Calculated properties

Formula & Symmetry & System & Method & Calculated E_gap [eV] & experimental value \\
\hline
TiTa & Cmmm, #65 & ε = -2.4% along [100], all other strain components zero & revPBE & 0.0 & - \\
zinc-blende Si0.5Ge0.5 & - & - & GW (G0W0 from PBE) & 1.0 & Si0.5Ge0.5 (alloy, amorphous): optical gap = 1.43 eV (film, hydrogenated a-Si,Ge:H, about 50 at.% Ge, magnetron sputtered, Tauc plot) \\